Simulation summary

adlayer of MoCp on Mo(321), A = 1.67 nm²
functional: r²SCAN+rVV10//rev-vdW-DF2
remark: not checked against measurements; at best metastable in rev-vdW-DF2; a forced packing, past saturation
average formation energy per adsorbate at a coverage of 5.4 nm⁻², relative to bulk Mo and gas-phase CH4 and H2: 6.59 eV

adsorbed layer of N atoms on Ru(10-11), A = 0.93 nm²
functional: RPBE//rev-vdW-DF2
adsorbate formation energy averaged over the layer, 1.1 nm⁻², with the chemical potential set by N2(g): -0.70 eV
adsorbate formation energy averaged over the layer, 4.3 nm⁻², with the chemical potential set by N2(g): -0.57 eV
adsorbate formation energy averaged over the layer, 7.6 nm⁻², with the chemical potential set by N2(g): -0.36 eV
adsorbate formation energy averaged over the layer, 8.6 nm⁻², with the chemical potential set by N2(g): -0.30 eV
adsorbate formation energy averaged over the layer, 9.7 nm⁻², with the chemical potential set by N2(g): -0.15 eV
adsorbate formation energy averaged over the layer, 11.9 nm⁻², with the chemical potential set by N2(g): 0.17 eV

N/C49-TiSi2(021) (atomic adlayer, Si-terminated substrate, a < c < b), A = 1.36 nm²
functional: optB88-vdW//rev-vdW-DF2
remark: not checked against measurements; the surface itself rearranges; at best metastable in rev-vdW-DF2; may be far too high, as forms that rebuild the surface were set aside
adsorbate formation energy averaged over the layer, 16.2 nm⁻², with the chemical potential set by N2(g): -1.00 eV

Si-terminated hexagonal MoSi2(10-11) covered with atomic fluorine, A = 1.07 nm²
functional: rev-vdW-DF2
remark: not checked against measurements; the surface itself rearranges; lies above a mixture of thinner and denser layers in rev-vdW-DF2
adsorbate formation energy averaged over the layer, 5.6 nm⁻², with the chemical potential set by F2(g): -3.94 eV